CrMoN₂ (space group No. 25)
functional: PBE
average volume per atom: 9 A^3/atom

Ca2NCl (space group P-3m1)
functional: PBE
crystal density: 2.747 g/cm³
average nearest-neighbour interatomic distance: 2.588 Å
lattice parameter along the a axis: 3.621 Å
cell length c: 6.899 Å
mean Cl-site bond distance (CN = 6): 3.027 Å

Ti₂V₆C₅ (space group No. 166)
functional: PBE
largest single-site spin moment (m_max): 0.000 μ_B

L12 Pt₃Mn, NM calculation
functional: r²SCAN
DOS near E_F (about ±0.4 eV): 1.830 states/eV per atom
E − E_FM (FM-initialized reference): 2703 meV per Mn atom

SnSi₅C₆ (space group No. 8), -0.75% uniaxial strain parallel to [001]
functional: PBE
computed E_g^dir: 2.279 eV

Ge₄Si₃ (space group No. 160)
functional: PBE
computed E_g^dir: 0.579 eV

WSe3 (space group P4/ncc), -2% biaxial strain in the (001) plane
functional: HSE06
computed E_g^dir: 0.694 eV

Au₃Cu (space group No. 221), uniaxial strain ∥ [001]: +2%, transverse dimensions constant
functional: LDA
⟨v_F⟩: 8.252 10⁵ m/s
energy relative to the unstrained structure: 3.967 meV atom⁻¹
uniaxial stress (tension positive): 4.134 GPa

RbAg₄In₆ (space group No. 187)
functional: r²SCAN
average volume per atom: 24 A^3/atom

Zr2HF (space group P-4m2), at 6 GPa
functional: PBEsol
DOS near E_F (about ±0.2 eV): 0.420 states/eV per atom

Pb₃Si₃N₈ (space group No. 174)
functional: MACE-MPA-0 (machine-learned potential)
Voigt–Reuss–Hill shear modulus: 34.08 GPa
Hill-averaged Young's modulus: 87.06 GPa
elastic stiffness constant C11: 100.6 GPa
elastic stiffness constant C12: 49.21 GPa
elastic stiffness constant C13: 27.75 GPa
elastic stiffness constant C33: 185.7 GPa

CdPbTe₂ (space group No. 160)
functional: PBEsol
electron effective mass m*: 0.42 m₀